Zr adatom on a free-standing GaS monolayer containing a single top-layer S vacancy by RPBE on r2SCAN+rVV10 geometries (remark: not checked against measurements; may not be converged; leaving the opening costs more; a lower state that displaces an atom of the sheet isn't counted) → through-plane migration barrier across the sheet from the deepest site 1.19 eV
lone Zr atom on a substrate-free pristine 1T-PtS2 single layer by HSE06+rVV10 on r2SCAN+rVV10 geometries (remark: not checked against measurements; may not be converged; at its deepest site the atom has taken the place of one Pt, which it pushed off) → through-plane migration barrier across the sheet from the deepest site 2.57 eV